Simulation summary

Task: estimate the HSE06+D3 result for a two-dimensional (2D) nanosheet of GaInSSe (P3m1, #156) (4-layer stack) (remark: doubtful).
Answer: ionization potential (IP) 6.1 eV

Q: What does HSE06+D3(BJ) give for a two-dimensional (2D) nanosheet of vanadium diselenide (VSe2) (Cmce, #64) (1L)?
A: The ionization potential (IP) is 6.3 eV.

Q: What does r²SCAN+D3(BJ) give for the (100) surface of Ag2HgGeSe4 (I-42m) (14.7 Å film)?
A: The ionization potential (IP) is 6.0 eV.

Q: What does HSE give for a (100)-oriented surface of Zn3Cd2S2Se3 (Imm2, #44) (slab thickness = 6.0 Å)?
A: The ionization potential (IP) is 6.1 eV.

Q: What does r²SCAN+D4+SOC give for a two-dimensional (2D) nanosheet of CuC3NH4I (P-1, #2) (2-layer stack)?
A: The ionization potential (IP) is 4.4 eV.

Q: What does rev-vdW-DF2 give for a two-dimensional (2D) nanosheet of Janus SnSSe (P3m1, #156) (3-layer stack) (remark: doubtful)?
A: The ionization potential (IP) is 6.5 eV.

Task: estimate the r²SCAN result for a sheet of ZrSeTe (P21/m) (2 layers).
Answer: ionization potential (IP) 5.1 eV

Task: estimate the HSE result for a (100)-oriented surface of AuFrI2Cl (I4/mmm, #139) (slab thickness = 4.1 Å).
Answer: ionization potential (IP) 6.3 eV

Task: estimate the optB88-vdW result for a (100)-oriented surface of SnHg3S4 (tin mercury sulfide) (I-42m, #121) (slab thickness = 15.0 Å).
Answer: ionization potential (IP) 4.6 eV

Q: What does r²SCAN give for a (100)-oriented surface of LiNaSeO4 (I-4, #82) (slab thickness = 5.3 Å)?
A: The ionization potential (IP) is 6.9 eV.

Q: What does WC give for a (001)-oriented surface of LaBrI2 (P21/m, #11) (slab thickness = 22.5 Å)?
A: The ionization potential (IP) is 6.5 eV.

Task: estimate the optB88-vdW result for a two-dimensional (2D) nanosheet of Ta2WMoO11 (tantalum tungsten molybdenum oxide) (R3m, #160) (1L) (remark: doubtful).
Answer: ionization potential (IP) 8.8 eV

Q: What does GGA-PBEsol give for a (11-20)-oriented surface of AlRbPH (P63mc, #186) (slab thickness = 9.9 Å)?
A: The ionization potential (IP) is 3.6 eV.

Task: estimate the AM05 result for a (110)-oriented surface of MgZn2Te3 (magnesium zinc telluride) (C2221, #20) (slab thickness = 5.9 Å).
Answer: ionization potential (IP) 5.6 eV

Task: estimate the r²SCAN result for the (100) surface of CdZn4S4Se (I-4m2) (7.8 Å film).
Answer: ionization potential (IP) 6.1 eV

Q: What does HSE give for a (100)-oriented surface of ordered Hg0.6Zn0.4Te (Imm2, #44) (slab thickness = 8.9 Å)?
A: The ionization potential (IP) is 5.5 eV.

Task: estimate the AM05 result for a (100)-oriented surface of BaAgF5 (barium silver fluoride) (P-1, #2) (slab thickness = 8.3 Å).
Answer: ionization potential (IP) 6.5 eV

Q: What does EV93 give for a two-dimensional (2D) nanosheet of InGaSe3 (indium gallium selenide) (C2/m, #12) (1L)?
A: The ionization potential (IP) is 5.9 eV.

Task: estimate the EV93 result for a two-dimensional (2D) nanosheet of TiP2S6 (R3, #146) (2-layer stack).
Answer: ionization potential (IP) 6.1 eV

Q: What does r²SCAN give for a (100)-oriented surface of SrAgTaS4 (strontium silver tantalum sulfide) (P21/m, #11) (slab thickness = 11.8 Å)?
A: The ionization potential (IP) is 6.0 eV.

Q: What does AM05 give for a (100)-oriented surface of ScSeS (P-1, #2) (slab thickness = 14.9 Å)?
A: The ionization potential (IP) is 4.4 eV.

Q: What does vdW-DF2 give for a (11-20)-oriented surface of AlIn3N3P (P3m1, #156) (slab thickness = 7.1 Å)?
A: The ionization potential (IP) is 5.1 eV.

Task: estimate the GGA-PBEsol result for a (010)-oriented surface of Sr2ZnPBi (P21/m, #11) (slab thickness = 4.5 Å).
Answer: ionization potential (IP) 4.0 eV

Task: estimate the HSE result for a (11-20)-oriented surface of ScYCS (P63mc, #186) (slab thickness = 7.1 Å).
Answer: ionization potential (IP) 4.0 eV